YAgPb (P-62m)
functional: r2SCAN
optical absorption per unit volume of a small spherical particle in water between 400 and 700 nm: 11 μm²/μm³
optical absorption per unit volume of a small spherical particle in water between 700 and 1350 nm: 3.8 μm²/μm³

intermetallic YMgPd4Ga2 (#166)
functional: r2SCAN
optical absorption per unit volume of a small spherical particle in water between 400 and 700 nm: 31 μm²/μm³
optical absorption per unit volume of a small spherical particle in water between 700 and 1350 nm: 3.6 μm²/μm³